Simulation summary

* 4H-silicon carbide, (Cl_C + P_Si) complex, 4H polytype, charge -1, spin 1/2, on the hexagonal site of C and the quasi-cubic site of Si, about C1 symmetry, nucleus: Cl with 2 Si at 2.11 to 2.41 Å, part of the defect, 2.41 Å from the atom with the most spin: DD-PBE0 on HSE06 geometries quadrupolar coupling constant CQ of chlorine-35 -24.2 MHz, ∫(ρ↑ − ρ↓) dV over the atom's Voronoi cell 0.021 electrons